DFT results

Task: estimate the r2SCAN result for Li4MgGe (P-3m1).
Answer: cell volume per atom 17.4 Å^3/atom

Q: What does r2SCAN give for CaPd5As2 (I4/mmm)?
A: The formation energy per atom is -0.43 eV/atom.